NiIrSb (P4/nmm) was studied in r²SCAN, where its CIE 1976 lightness equals 77, its a* coordinate in CIELAB color space equals 1, its CIE b* equals 4 and its CIELAB chroma C* equals 4.
NaCu2VSe4 (P-42m) was studied in r2SCAN+rVV10, where its energy above the convex hull equals 40 meV per atom, its cohesive energy equals 3.83 eV per atom and its density equals 4.02 g cm⁻³.
Within r²SCAN, CaAcZn2 (Fm-3m) is found to have a density of states at the Fermi energy including spin-orbit interaction of 0.64 per eV per atom.
Within r²SCAN, MgZr2Rh2 (Immm) is found to have a mean imaginary part of the interband dielectric function from 800 to 2500 nm of 30.
Within r2SCAN+U, Mg14MnTiO16 (Pmmm) is found to have a magnitude of the Ti quadrupole coupling constant of 31.5 MHz and a Ti NQR frequency ν_NQR (highest line) of 6.75 MHz.
Within r²SCAN, GdNi2As2 (I4/mmm) is found to have a magnetization M of 0.00 μB/atom.
In the lab, SrP2O6 (amorphous) shows an optical gap of 6.8 eV (metaphosphate glass, thin sample, edge at 180 nm, VUV transmission edge). Within HSE06, SrP2O6 (C2/c) is found to have a computed direct band gap of 7.59 eV and a bandgap calculated with spin–orbit coupling (SOC) of 7.59 eV.
SrPd5P3 (Cmcm) was studied in r²SCAN, where its plasma frequency ωp equals 2.28 eV, its RMS Fermi velocity equals 3.19 ×10⁵ m/s, its interconnect figure of merit ρλ equals 33.2 ×10⁻¹⁶ Ω m², its lowest plasma frequency ωp equals 1.62 eV, its Drude plasma energy (maximum over directions) equals 3.00 eV and its resistivity–mean free path product along the best axis equals 21.8 ×10⁻¹⁶ Ω m².